BeF₂ (beryllium fluoride) (space group I4̄2d); PBEsol; frequency of the highest optical mode at Γ in the computed cell 799.6 cm^-1
Cu2TlAlS4 (space group I-4); SevenNet-l3i5 (machine-learned potential); K0 69 GPa
CoNiSi₂ (space group Pmn2₁); PBEsol; mean atomic volume 11.6 A^3/atom
Cu₂HgSiSe₄ (space group I4̄2m); PET-MAD-S 1.6 (machine-learned potential); mean atomic volume 22.6 A^3/atom